First-principles data

Hf2PbC [P63/mmc], r2SCAN structure | r2SCAN+SOC + Boltzmann transport with a constant mean free path (remark: the same calculation in r2SCAN missed its lab check; so anisotropic that a polycrystal's value can lie far from the mean) | 1/(e·abs(mean R_H)) at 295 K 1.81 ×10²² cm⁻³ | Hall mobility per nm of mean free path at 295 K 2.42 cm²/(V s)
CaPb3 [Pm-3m], r2SCAN structure | HSE06 + Boltzmann transport with a constant mean free path (remark: the same calculation in r2SCAN missed its lab check; the lattice has imaginary phonons at 295 K in one or more functionals) | 1/(e·abs(mean R_H)) at 295 K 0.268 ×10²² cm⁻³ | Hall mobility per nm of mean free path at 295 K 10.3 cm²/(V s)
LaNi2Si (lanthanum nickel silicide) [No. 166], r2SCAN-optimized geometry | PBEsol + Boltzmann transport with a constant mean free path (remark: the same calculation in r2SCAN missed its lab check; so anisotropic that a polycrystal's value can lie far from the mean) | 1/(e·abs(mean R_H)) at 295 K 5.10 ×10²² cm⁻³ | Hall mobility per nm of mean free path at 295 K 1.12 cm²/(V s)
YNiGa4 [Cmcm], r2SCAN structure, axes a < c < b | HSE06 + Boltzmann transport with a constant mean free path (remark: the same calculation in r2SCAN missed its lab check) | 1/(e·abs(mean R_H)) at 295 K 2.45 ×10²² cm⁻³ | Hall mobility per nm of mean free path at 295 K 1.57 cm²/(V s)
h-ZrRuAs, r2SCAN-optimized geometry | LAK + Boltzmann transport with a constant mean free path (remark: the same calculation in r2SCAN missed its lab check; so anisotropic that a polycrystal's value can lie far from the mean) | 1/(e·abs(mean R_H)) at 295 K 1.07 ×10²² cm⁻³ | Hall mobility per nm of mean free path at 295 K 3.60 cm²/(V s)
intermetallic HfGa [No. 57], r2SCAN-relaxed structure, c < b < a | HSE06 + Boltzmann transport with a constant mean free path (remark: the same calculation in r2SCAN missed its lab check; so anisotropic that a polycrystal's value can lie far from the mean) | 1/(e·abs(mean R_H)) at 295 K 1.72 ×10²² cm⁻³ | Hall mobility per nm of mean free path at 295 K 1.17 cm²/(V s)
ZrGeTe [P4/nmm], r2SCAN structure | PBEsol + Boltzmann transport with a constant mean free path (remark: the same calculation in r2SCAN missed its lab check; so anisotropic that a polycrystal's value can lie far from the mean) | 1/(e·abs(mean R_H)) at 295 K 0.463 ×10²² cm⁻³ | Hall mobility per nm of mean free path at 295 K 4.28 cm²/(V s)
intermetallic IrIn3 [No. 62], relaxed using the r2SCAN functional, c the shortest axis and b the longest | r2SCAN+SOC + Boltzmann transport with a constant mean free path (remark: the same calculation in r2SCAN missed its lab check) | 1/(e·abs(mean R_H)) at 295 K 2.78 ×10²² cm⁻³ | Hall mobility per nm of mean free path at 295 K 0.907 cm²/(V s)
Nb2B3 (niobium boride) [No. 63], relaxed using the r2SCAN functional, c the shortest axis and b the longest | r2SCAN+SOC + Boltzmann transport with a constant mean free path (remark: the same calculation in r2SCAN missed its lab check) | 1/(e·abs(mean R_H)) at 295 K 13.9 ×10²² cm⁻³ | Hall mobility per nm of mean free path at 295 K 0.414 cm²/(V s)
intermetallic NaTl [No. 194], r2SCAN-optimized geometry | HSE06 + Boltzmann transport with a constant mean free path (remark: the same calculation in r2SCAN missed its lab check; so anisotropic that a polycrystal's value can lie far from the mean) | 1/(e·abs(mean R_H)) at 295 K 0.0925 ×10²² cm⁻³ | Hall mobility per nm of mean free path at 295 K 12.5 cm²/(V s)
Ba2N [R-3m], r2SCAN structure | r2SCAN+SOC + Boltzmann transport with a constant mean free path (remark: the same calculation in r2SCAN missed its lab check; without dispersion, so weakly bound layers or chains may lie too far apart; so anisotropic that a polycrystal's value can lie far from the mean) | 1/(e·abs(mean R_H)) at 295 K 0.488 ×10²² cm⁻³ | Hall mobility per nm of mean free path at 295 K 3.26 cm²/(V s)
Ta2AlC MAX phase, r2SCAN-optimized geometry | PBEsol + Boltzmann transport with a constant mean free path (remark: the same calculation in r2SCAN missed its lab check; so anisotropic that a polycrystal's value can lie far from the mean) | 1/(e·abs(mean R_H)) at 295 K 2.29 ×10²² cm⁻³ | Hall mobility per nm of mean free path at 295 K 2.03 cm²/(V s)
Ir6Sn5B2 (iridium tin boride) [No. 189], r2SCAN-optimized geometry | PBEsol + Boltzmann transport with a constant mean free path (remark: the same calculation in r2SCAN missed its lab check) | 1/(e·abs(mean R_H)) at 295 K 5.69 ×10²² cm⁻³ | Hall mobility per nm of mean free path at 295 K 0.382 cm²/(V s)
LuNiBC [P4/nmm], r2SCAN structure | PBEsol + Boltzmann transport with a constant mean free path (remark: the same calculation in r2SCAN missed its lab check) | 1/(e·abs(mean R_H)) at 295 K 1.88 ×10²² cm⁻³ | Hall mobility per nm of mean free path at 295 K 1.53 cm²/(V s)
MgAlSi (magnesium aluminum silicide) [No. 62], after r2SCAN structural relaxation, unit cell with b < a < c | r2SCAN + Boltzmann transport with a constant mean free path (remark: this method missed its lab check; so anisotropic that a polycrystal's value can lie far from the mean) | 1/(e·abs(mean R_H)) at 295 K 4.51 ×10²² cm⁻³ | Hall mobility per nm of mean free path at 295 K 0.935 cm²/(V s)
NaPd3Si2 (sodium palladium silicide) [No. 44], relaxed using the r2SCAN functional, c the shortest axis and b the longest | PBEsol + Boltzmann transport with a constant mean free path (remark: the same calculation in r2SCAN missed its lab check) | 1/(e·abs(mean R_H)) at 295 K 1.26 ×10²² cm⁻³ | Hall mobility per nm of mean free path at 295 K 1.81 cm²/(V s)
LaNi4B [P6/mmm], r2SCAN structure | HSE06 + Boltzmann transport with a constant mean free path (remark: the same calculation in r2SCAN missed its lab check; so anisotropic that a polycrystal's value can lie far from the mean) | 1/(e·abs(mean R_H)) at 295 K 1.53 ×10²² cm⁻³ | Hall mobility per nm of mean free path at 295 K 2.25 cm²/(V s)
Sc4Rh7Ge6 [Im-3m], r2SCAN structure | r2SCAN+SOC + Boltzmann transport with a constant mean free path (remark: the same calculation in r2SCAN missed its lab check) | 1/(e·abs(mean R_H)) at 295 K 1.53 ×10²² cm⁻³ | Hall mobility per nm of mean free path at 295 K 1.90 cm²/(V s)
Ti2Ni2In [P42/mnm], r2SCAN structure | r2SCAN+SOC + Boltzmann transport with a constant mean free path (remark: the same calculation in r2SCAN missed its lab check; so anisotropic that a polycrystal's value can lie far from the mean) | 1/(e·abs(mean R_H)) at 295 K 1.22 ×10²² cm⁻³ | Hall mobility per nm of mean free path at 295 K 3.12 cm²/(V s)
Y2Mo3Si4 (yttrium molybdenum silicide) [No. 14], relaxed using the r2SCAN functional, c the shortest axis and b the longest | PBEsol + Boltzmann transport with a constant mean free path (remark: the same calculation in r2SCAN missed its lab check) | 1/(e·abs(mean R_H)) at 295 K 0.512 ×10²² cm⁻³ | Hall mobility per nm of mean free path at 295 K 2.56 cm²/(V s)
CaPdIn4 [Cmcm], r2SCAN structure, axes a < c < b | HSE06 + Boltzmann transport with a constant mean free path (remark: the same calculation in r2SCAN missed its lab check) | 1/(e·abs(mean R_H)) at 295 K 3.28 ×10²² cm⁻³ | Hall mobility per nm of mean free path at 295 K 1.17 cm²/(V s)
L21 Ni2CuSn, r2SCAN-optimized geometry | r2SCAN + Boltzmann transport with a constant mean free path (remark: this method missed its lab check; the lattice has imaginary phonons at 295 K in one or more functionals; the bands' parts of the mean Hall coefficient nearly cancel, so unequal scattering could change even its sign) | 1/(e·abs(mean R_H)) at 295 K 69.6 ×10²² cm⁻³ | Hall mobility per nm of mean free path at 295 K 0.126 cm²/(V s)
Sc2Ni2In [P4/mbm], r2SCAN structure | LAK + Boltzmann transport with a constant mean free path (remark: the same calculation in r2SCAN missed its lab check; so anisotropic that a polycrystal's value can lie far from the mean) | 1/(e·abs(mean R_H)) at 295 K 1.02 ×10²² cm⁻³ | Hall mobility per nm of mean free path at 295 K 3.35 cm²/(V s)
BaPdAs (barium palladium arsenide) [No. 187], r2SCAN-optimized geometry | LAK + Boltzmann transport with a constant mean free path (remark: the same calculation in r2SCAN missed its lab check; without dispersion, so weakly bound layers or chains may lie too far apart; so anisotropic that a polycrystal's value can lie far from the mean) | 1/(e·abs(mean R_H)) at 295 K 0.751 ×10²² cm⁻³ | Hall mobility per nm of mean free path at 295 K 4.33 cm²/(V s)
PbNbS2 (lead niobium sulfide) [No. 194], r2SCAN-optimized geometry | HSE06 + Boltzmann transport with a constant mean free path (remark: the same calculation in r2SCAN missed its lab check; so anisotropic that a polycrystal's value can lie far from the mean) | 1/(e·abs(mean R_H)) at 295 K 0.606 ×10²² cm⁻³ | Hall mobility per nm of mean free path at 295 K 4.49 cm²/(V s)
intermetallic RuAl2 [No. 139], r2SCAN-optimized geometry | r2SCAN+SOC + Boltzmann transport with a constant mean free path (remark: the same calculation in r2SCAN missed its lab check; its Fermi surface is small, so slight doping could change this greatly; it has a gap, or nearly one, in some functional, so may be no metal) | 1/(e·abs(mean R_H)) at 295 K 0.0233 ×10²² cm⁻³ | Hall mobility per nm of mean free path at 295 K 6.34 cm²/(V s)
Nb4NiSi (niobium nickel silicide) [No. 124], r2SCAN-optimized geometry | r2SCAN+SOC + Boltzmann transport with a constant mean free path (remark: the same calculation in r2SCAN missed its lab check; so anisotropic that a polycrystal's value can lie far from the mean) | 1/(e·abs(mean R_H)) at 295 K 1.77 ×10²² cm⁻³ | Hall mobility per nm of mean free path at 295 K 2.09 cm²/(V s)
HfNi4As2 (hafnium nickel arsenide) [No. 136], r2SCAN-optimized geometry | r2SCAN+SOC + Boltzmann transport with a constant mean free path (remark: the same calculation in r2SCAN missed its lab check) | 1/(e·abs(mean R_H)) at 295 K 17.9 ×10²² cm⁻³ | Hall mobility per nm of mean free path at 295 K 0.278 cm²/(V s)
PtHg4 [Im-3m], r2SCAN structure | LAK + Boltzmann transport with a constant mean free path (remark: the same calculation in r2SCAN missed its lab check) | 1/(e·abs(mean R_H)) at 295 K 0.418 ×10²² cm⁻³ | Hall mobility per nm of mean free path at 295 K 4.54 cm²/(V s)
intermetallic Ca5Pb3 [No. 193], r2SCAN-optimized geometry | r2SCAN + Boltzmann transport with a constant mean free path (remark: this method missed its lab check; so anisotropic that a polycrystal's value can lie far from the mean) | 1/(e·abs(mean R_H)) at 295 K 0.515 ×10²² cm⁻³ | Hall mobility per nm of mean free path at 295 K 3.46 cm²/(V s)
La10Si8O3 [P6/mmm], r2SCAN structure | r2SCAN+SOC + Boltzmann transport with a constant mean free path (remark: the same calculation in r2SCAN missed its lab check) | 1/(e·abs(mean R_H)) at 295 K 5.64 ×10²² cm⁻³ | Hall mobility per nm of mean free path at 295 K 0.298 cm²/(V s)
delta-Ni3Sb, at the r2SCAN equilibrium geometry, lattice constants ordered a < c < b | PBEsol + Boltzmann transport with a constant mean free path (remark: the same calculation in r2SCAN missed its lab check) | 1/(e·abs(mean R_H)) at 295 K 58.9 ×10²² cm⁻³ | Hall mobility per nm of mean free path at 295 K 0.122 cm²/(V s)